Calculated properties

1. K2La2Zr3SnO12 (I4mm): r2SCAN+D3(BJ)-ATM (remark: doubtful: the cell and its end members may not have kept one structure) ΔE_mix vs. P4/mmm KLaSn2O6 and P4/mmm KLaZr2O6 -8.227 meV atom⁻¹